DFT results

O vacancy with added 2 H near the interface of SiO2 on Si0.75Ge0.25(110) strained to Si, at a depth of 0.3 Å in amorphous SiO$_{2}$ from interface 1
functional: r²SCAN
remark: one site in one model; not checked against measurements
binding energy (positive if bound) relative to 2 separate atoms of interstitial H 5.2 Å into the amorphous SiO2 (Fermi level at the VBM of Si0.75Ge0.25): 2.94 eV
binding energy (positive if bound) relative to 2 separate atoms of interstitial H 5.2 Å into the amorphous SiO2 (Fermi level at mid-gap of Si0.75Ge0.25): 3.49 eV
binding energy (positive if bound) relative to 2 separate atoms of interstitial H 5.2 Å into the amorphous SiO2 (Fermi level at the CBM of Si0.75Ge0.25): 4.04 eV